Calculated properties

Compound, System, Method, Remark, "ΔE, separated reactants → adsorbed products [eV]", "Overall reaction energy, separated reactants to separated products [eV]", Desorption energy E_des of the gas-phase product [eV]
amorphous HfO₂ surface with 6.7 F atoms per nm², "reaction F* + Hf(NEtMe)4 → NEtMe* + HfF(NEtMe)3 (Hf(NEtMe)4 = tetrakis(ethylmethylamido)hafnium), A = 1.19 nm² per cell", HSE06-D3(BJ)//r2SCAN+rVV10, not checked against measurements; one patch of a glass that a learned potential made; the slab has a lower form, -2.52, -0.35, 2.17